Computed values

When the band of the Si-Cl stretch of Cl bonded to Si (one mode per cell) at the reacting site before the step H(g) + Cl* → HCl(g) (at a surface Si atom) on Cl/Si(110) (1.3 nm² cell) is calculated with rev-vdW-DF2, the vibrational frequency in the harmonic approximation is 535 cm^-1. We ran rev-vdW-DF2 on the band of the Hf-N stretch of N bonded to two C and Hf (mixed with the rock of CH3 bonded to N; one mode per cell) at the reacting site before the step O-Hf(C5H5)(NMe2)2* → O-HfH(C5H5)(NMe2)* + MeN=CH2 (earlier: HfCp(NMe2)3 binds at O-H and loses NMe2 as HNMe2) on hydroxylated (101) face of α-cristobalite SiO2 with 4.9 OH nm⁻² present as single silanols (1.6 nm² cell) (remark: such values missed their lab check in r2SCAN+rVV10) and found that its vibrational frequency in the harmonic approximation is 532 cm^-1.